Simulation summary

Formula; Case; Functional; Lowest Hirshfeld group spin population among the N(CH3)2 ligands; Highest dimethylamido-group spin population (Hirshfeld)
gaseous Hf(SiH3)(NMe2)3⁺; doublet, cation of: tris(dimethylamido)(silyl)hafnium; ωB97X-D3(BJ); 0.01; 0.24